Computed values

With DFT-r2SCAN, we obtain for Mn3Ge [Pmmn] a mean interband ε2 from 800 to 2500 nm of 28.

With DFT-r2SCAN, we obtain for NiPt3 [C2/m] a mean interband ε2 from 800 to 2500 nm of 68.

With DFT-r2SCAN, we obtain for BaZrIr [P4/nmm] a mean interband ε2 from 800 to 2500 nm of 20.

Calculations on La2Rh2Zn [P4/mbm] with DFT-r2SCAN yield a mean interband ε2 from 800 to 2500 nm of 41.